When Cl on O's site next to La on Al's site in alpha-Al2O3 (R-3c) (charge 0, spin 1/2, about C1 symmetry, nucleus: Al with 5 O at 1.79 to 1.95 Å and 1 Cl at 2.25 Å, 3.4 Å from the atom with the most spin) is calculated with DD-PBE0 on HSE06 geometries (remark: this charge is never the stable one; the isotropic part lacks core polarization), the ²⁷Al isotropic hyperfine coupling constant is 52.4 MHz and the axial part b of the aluminum-27 hyperfine interaction (A∥ = A_iso + 2b) is 1.36 MHz.
When Ca on Hf's site in HfO2 (P42/nmc) is calculated with HSE06, the Ca displacement from the ideal lattice site, charge state 0 is 0.11 Å.